Calculated properties

crystal  case  functional  remark  ΔE_seg (bulk Mo substitutional reference, negative = exothermic segregation) [eV]
Mo (bcc) sigma-5 (210)[001] symmetric tilt boundary containing Ti  on the Mo site under the strongest compression, 1 solute/0.89 nm²  r2SCAN  this method missed its lab check  0.26